Computed values

According to GGA-PBEsol, the (100) face of arsenopyrite-type RhP2 (15.8 Å film) has an IP of 5.28 eV. At the revTPSS level, the (010) face of ordered PbS0.4Se0.2Te0.4 (Imm2, #44) (12.4 Å film) shows an IP of 4.50 eV. According to HSE, the (11-20) face of Ga4BAs4Sb (R3m, #160) (7.9 Å film) has an IP of 5.26 eV. According to LDA, an isolated sheet of VSe2H (R3m, #160) (1 layer) has an IP of 6.03 eV. At the r2SCAN+D3(BJ)-ATM level, the (001) surface of Sc2InN3 (Cmcm) (9.1 Å film) shows an IP of 4.23 eV. According to LDA, the (11-20) surface of YScCu2O4 (P-3m1) (6.7 Å film) has an IP of 4.63 eV. According to GGA-PBEsol, the (100) face of Li2AgAsS4 (I-42m, #121) (8.3 Å film) has an IP of 5.62 eV. According to r²SCAN, the (11-20) face of ordered Mg0.25Hg0.75Se0.25Te0.75 (R3m, #160) (6.8 Å film) has an IP of 5.36 eV. At the HSE level, the (100) face of ordered TlBr0.8I0.2 (C2/m, #12) (13.5 Å film) shows an IP of 5.92 eV. According to GGA-PBEsol, a film, in (001) orientation, of ZnWO4 (about 8 Å thick ({101} on the underlying tetragonal axes), with Se for the outermost O) has an IP of 5.71 eV. According to r²SCAN, the (100) face of Ca4FeO5 (I4/m, #87) (3.7 Å film) has an IP of 3.24 eV. According to rVV10, an isolated sheet of TiSnPtSe6 (P312, #149) (4 layers) has an IP of 5.84 eV.